Task: estimate the DFT-r2SCAN result for Pt on C's site in C in Fd-3m (net spin 0 μB at charge +2 and 1 μB at charge +1) (remark: such values missed their lab check).
Answer: Franck–Condon shift d_FC in charge state +2, from the geometry of charge state +1 0.25 eV, HR factor, q = +2, starting at the q = +1 geometry 8.2, accepting-mode phonon energy ħΩ for charge state +2, along the +2/+1 configuration coordinate 31 meV, Franck–Condon shift d_FC in charge state +1, from the geometry of charge state +2 0.23 eV, HR factor, q = +1, starting at the q = +2 geometry 7.7 and accepting-mode phonon energy ħΩ for charge state +1, along the +2/+1 configuration coordinate 30 meV

Q: What does DFT-r2SCAN give for the Bi_La defect in hexagonal lanthana in No. 164 (net spin 1 μB at charge +1 and 0 μB at charge 0) (remark: one charge is never the lowest (negative U); from an extrapolated curve; such values missed their lab check)?
A: The Franck–Condon shift d_FC in charge state +1, from the geometry of charge state 0 is 0.63 eV and the HR factor, q = +1, starting at the q = 0 geometry is 15.

Q: What does HISS give for the Zn_Ti defect in tetragonal STO in No. 140 (net spin 1 μB at charge -1 and 0 μB at charge -2) (remark: one charge is never the lowest (negative U); depends on the cell's size; may include a distortion of the host itself; from an extrapolated curve; such values missed their lab check)?
A: The Franck–Condon shift d_FC in charge state -1, from the geometry of charge state -2 is 1.34 eV and the HR factor, q = -1, starting at the q = -2 geometry is 42.

Q: What does DD-r2SCAN give for the Sn_P defect in gallium(III) phosphide (net spin 2 μB at charge +1 and 1 μB at charge 0) (remark: the spin is unsure; such values missed their lab check)?
A: The Franck–Condon shift d_FC in charge state +1, from the geometry of charge state 0 is 0.16 eV, the HR factor, q = +1, starting at the q = 0 geometry is 8.1, the accepting-mode phonon energy ħΩ for charge state +1, along the +1/0 configuration coordinate is 18 meV, the Franck–Condon shift d_FC in charge state 0, from the geometry of charge state +1 is 0.22 eV, the HR factor, q = 0, starting at the q = +1 geometry is 9.2 and the accepting-mode phonon energy ħΩ for charge state 0, along the +1/0 configuration coordinate is 22 meV.

Q: What does DD-r2SCAN give for the Ni_Hf defect in tetragonal hafnium orthosilicate in No. 141 (net spin 2 μB at charge -2 and 1 μB at charge -3) (remark: such values missed their lab check)?
A: The Franck–Condon shift d_FC in charge state -2, from the geometry of charge state -3 is 1.07 eV, the HR factor, q = -2, starting at the q = -3 geometry is 24, the accepting-mode phonon energy ħΩ for charge state -2, along the -2/-3 configuration coordinate is 37 meV, the Franck–Condon shift d_FC in charge state -3, from the geometry of charge state -2 is 1.18 eV, the HR factor, q = -3, starting at the q = -2 geometry is 35 and the accepting-mode phonon energy ħΩ for charge state -3, along the -2/-3 configuration coordinate is 28 meV.

Q: What does DFT-r2SCAN give for the Ge_Si-V_O associate in α-quartz silicon dioxide (net spin 0 μB at charge 0 and 1 μB at charge -1) (remark: the same atoms are lower as another defect; from an extrapolated curve; such values missed their lab check)?
A: The Franck–Condon shift d_FC in charge state -1, from the geometry of charge state 0 is 1.99 eV and the HR factor, q = -1, starting at the q = 0 geometry is 78.

Q: What does DFT-r2SCAN give for a vacancy of Al in rhombohedral LaAlO3 in R-3c (net spin 1 μB at charge -2 and 0 μB at charge -3) (remark: one charge is never the lowest (negative U); from an extrapolated curve; such values missed their lab check)?
A: The Franck–Condon shift d_FC in charge state -2, from the geometry of charge state -3 is 0.39 eV and the HR factor, q = -2, starting at the q = -3 geometry is 7.0.

Task: estimate the DFT-HSE06 result for vanadium (V, which isn't a vacancy) on Zr's site in monoclinic ZrO2 in P21/c (net spin 1 μB at charge 0 and 2 μB at charge -1) (remark: such values missed their lab check).
Answer: Franck–Condon shift d_FC in charge state 0, from the geometry of charge state -1 1.11 eV, HR factor, q = 0, starting at the q = -1 geometry 26, accepting-mode phonon energy ħΩ for charge state 0, along the 0/-1 configuration coordinate 36 meV, Franck–Condon shift d_FC in charge state -1, from the geometry of charge state 0 1.47 eV, HR factor, q = -1, starting at the q = 0 geometry 38 and accepting-mode phonon energy ħΩ for charge state -1, along the 0/-1 configuration coordinate 34 meV